{"compound": "YbNbSiO5", "space_group": "P-1, no. 2", "method": "DFT-r2SCAN", "remark": "the magnetic order is undecided", "net spin moment [μ_B/atom]": 0.00}
{"compound": "Mg6ZnFe17O31N", "space_group": "P1, no. 1", "method": "DFT-r2SCAN", "net spin moment [μ_B/atom]": 0.27}
{"compound": "Nb5B3", "space_group": "Cmmm, no. 65", "method": "DFT-r2SCAN", "net spin moment [μ_B/atom]": 0.00}
{"compound": "CaMnSn", "space_group": "P-62m", "method": "DFT-r2SCAN", "net spin moment [μ_B/atom]": 0.00}
{"compound": "Pd3B2", "space_group": "Pbcn", "method": "DFT-r2SCAN", "net spin moment [μ_B/atom]": 0.00}
{"compound": "Na15Sn4IO18F2", "space_group": "P2", "method": "r2SCAN+rVV10", "net spin moment [μ_B/atom]": 0.00}
{"compound": "HfTiSe3", "space_group": "C2/m, no. 12", "method": "r2SCAN+rVV10", "net spin moment [μ_B/atom]": 0.00}
{"compound": "CaMg3Nb5", "space_group": "P2_1/m, no. 11", "method": "DFT-r2SCAN", "net spin moment [μ_B/atom]": 0.00}